Simulation summary

* trigonal Pt-Cu compound PtCu2 [P-3m1], +1% biaxial strain parallel to (0001): PBE strain along the (0001) plane normal -0.812 %
* PdNi3Si4 [Pm], +3.6% uniaxial strain along [001]: PET-OMat-S (machine-learned potential) atomic volume 13 Å³/atom
* molybdenum disulfide (MoS2), 2D sheet, in the MoSe2 lattice: PET-OMat-S (machine-learned potential) (remark: without LO-TO splitting) highest phonon wavenumber at q = 0 (without LO–TO splitting) 437 1/cm
* orthorhombic SnHf2GeO8 [Cmmm], +0.5% biaxial strain parallel to (001): PBEsol calculated VBM–CBM gap 1.9 eV
* monoclinic Zr3S2Se4 [C2/m], in the Sn3S2Se4 lattice: HSE06 calculated VBM–CBM gap 1.0 eV
* ScTaO4 [Cmc21]: SCAN (remark: doubtful: it includes the strain energy of another functional's geometry) ΔE_f -3.4 eV/atom
* trigonal Zn5MgSe3Te3 [P3m1]: CHGNet 0.3.0 (machine-learned potential) lowest optical-branch frequency at the BZ center (negative for an imaginary mode) 10.97 1/cm
* rhombohedral lutetium aluminum oxide (LuAl3O6) [R3]: PBEsol+D3(BJ) (remark: doubtful) reciprocal of the direction-averaged inverse hole effective mass 2.232 m_e
* trigonal Mo-Rh-Co compound MoRhCo2 [P3m1]: PBE DOS near E_F (about ±0.2 eV) 1.122 states/eV per atom, Fermi velocity averaged over the Fermi surface 3.113 10⁵ m/s, degree of spin polarisation around E_F -24.38 %, largest local spin magnetic moment μ_spin 1.819 Bohr magnetons
* W3Mo2CrN6 [C2/m], -1.2% biaxial strain in the (001) plane: MACE-MPA-0 (machine-learned potential) strain energy per atom 6.580 meV atom⁻¹, mean biaxial stress (tension positive) -9.239 GPa
* hexagonal hafnium molybdenum nitride (HfMo2N3) [P-6m2]: PBE atomic volume 11 Å³/atom
* InGa3O6 [R3], -0.8% biaxial strain in the (0001) plane: PET-OMAD-S (machine-learned potential) strain energy per atom 1.766 meV atom⁻¹, mean biaxial stress (tension positive) -3.401 GPa